Calculated properties

copper (Fm3̄m, #225), solute element In at the (111)-oriented free surface, unreconstructed vicinal (557), A-type steps, 12.4 Å terraces, In adatom attached to the step, one per 7.6 Å of step length by GGA-PBEsol → height above the unrelaxed step edge 0.16 Å, offset from the unrelaxed step edge towards the lower terrace 2.28 Å, shortest In-Cu distance 2.64 Å
Ru (P63/mmc), solute Si on the (0001) surface, unreconstructed, with the B step (close-packed, with a triangular microfacet), on the vicinal (01-19) surface with terraces 10.5 Å wide on average, between A and B steps in turn, one Si per 8.1 Å of step, with Si in place of a step-edge Ru atom by GGA-PBEsol → height above the unrelaxed step edge -0.17 Å, offset from the unrelaxed step edge towards the lower terrace -0.18 Å, shortest Si-Ru distance 2.46 Å
nickel (Fm3̄m, #225), atomic O_ads on the (111) face, fcc-bound O at the A step (1 Ni_edge, 2 Ni_terrace), unreconstructed (557) vicinal with 12.0 Å wide terraces, step coverage 1 O per 7.3 Å by GGA-PBEsol → height above the unrelaxed step edge 1.13 Å, offset from the unrelaxed step edge towards the lower terrace -1.39 Å, shortest O-Ni distance 1.81 Å
silver (Fm3̄m, #225), atomic S_ads on the (111) face, unreconstructed vicinal (332), close-packed B-type steps (triangular microfacet), terrace width 13.2 Å, one S per 8.6 Å of step length, S at a step site bound to 1 step-foot, 2 step-edge and 2 terrace Ag by GGA-PBEsol → height above the unrelaxed step edge -0.36 Å, offset from the unrelaxed step edge towards the lower terrace 2.11 Å, shortest S-Ag distance 2.51 Å
rhodium (Fm3̄m, #225), solute element Ni at the (111)-oriented free surface, Ni substituting for an edge Rh atom of the close-packed B-type step (triangular microfacet) on unreconstructed vicinal (332), terrace width 12.3 Å, one Ni per 8.0 Å of step by GGA-PBEsol → height above the unrelaxed step edge -0.20 Å, offset from the unrelaxed step edge towards the lower terrace -0.16 Å, shortest Ni-Rh distance 2.45 Å